Calculated properties

Q: What does r²SCAN give for tetragonal copper(I) vanadate (I-42m, tetragonal)?
A: The number of electrons in occupied 3d states per Cu atom is 9.7, the occupied Cu 3d band centre relative to the VBM is -1.27 eV, the number of electrons in occupied 3d states per V atom is 3.1, the occupied V 3d band centre relative to the VBM is -4.77 eV, the number of electrons in occupied 2p states per O atom is 5.0 and the occupied O 2p band centre relative to the VBM is -5.84 eV.

Task: estimate the r²SCAN result for tetragonal intermetallic NiRhIr2 (I-4m2, tetragonal).
Answer: number of electrons in occupied 3d states per Ni atom 8.7, centroid of the occupied Ni 3d PDOS (EF = 0) -2.14 eV, number of electrons in occupied 4d states per Rh atom 8.2, centroid of the occupied Rh 4d PDOS (EF = 0) -3.26 eV, number of electrons in occupied 5d states per Ir atom 7.9 and centroid of the occupied Ir 5d PDOS (EF = 0) -3.68 eV